- AgNbPd2 (No. 123): DFT (r2SCAN) reflectance (450 nm) 49 %, reflectance (550 nm) 55 %, reflectance (633 nm) 57 %, reflectance (650 nm) 58 %
- Fe2GaIr (No. 216): DFT (r2SCAN) unscreened plasma energy of free electrons 5.67 eV, lowest plasmon 9.66 eV, plasmonic quality −ε1/ε2 at 633 nm 0.23, sunlight absorbed by an opaque piece 41 %, daylight through a 10 nm film 22 %, mean interband ε2 from 800 to 2500 nm 18
- KPrTe2 (No. 166): r²SCAN+rVV10 electrons per atom (filled shells, K 3p) 6.0, band centre from the valence band top (filled shells, K 3p) -13.58 eV, electrons per atom (filled shells, Pr 5d) 1.9, electrons per atom (filled shells, Te 5s) 1.7, band centre from the valence band top (filled shells, Te 5s) -9.90 eV, electrons per atom (filled shells, Te 5p) 4.8
- FNb2O7Sb (No. 65): DFT (r2SCAN) distance to the next valence band 0.12 eV
- BaEuS3Zn (No. 63): r²SCAN+rVV10 field gradient Vzz (Ba) -3.65 ×10²¹ V/m², field gradient's asymmetry (Ba) 0.46, quadrupole coupling size (Ba) 20.8 MHz, highest NQR line (Ba) 10.8 MHz, field gradient Vzz (Eu) -2.72 ×10²¹ V/m², field gradient's asymmetry (Eu) 0.45
- tuite (Ca3O8P2): DFT (r2SCAN) distance to the next valence band 0.00 eV
- F7KYb2 (No. 65): DFT (r2SCAN) effective density of valence states at 300 K 5e+20 per cm³, distance to the next valence band of its spin 0.00 eV, distance to the valence top of the other spin 1.01 eV
- Fe3Ti (No. 225): DFT (r2SCAN) permittivity at 633 nm (ε1) 7.3, permittivity at 633 nm (ε2) 22
- MnNb2Ta2 (No. 139): DFT (r2SCAN) bulk modulus 203 GPa
- La2Sc2Si2O (I4/mmm): DFT (r2SCAN) bulk modulus 82 GPa
- Br5Te4U (No. 2): r²SCAN+rVV10 nearest neighbours (Te–Te) 2.63 Å, nearest neighbours (U–Br) 2.69 Å
- PbTl8 (No. 139): DFT (r2SCAN) unscreened plasma energy of free electrons 7.11 eV, least unscreened plasma energy over polarisations 7.05 eV, lowest plasmon 10.03 eV, plasmonic quality −ε1/ε2 at 633 nm 0.95, sunlight absorbed by an opaque piece 21 %, daylight through a 10 nm film 21 %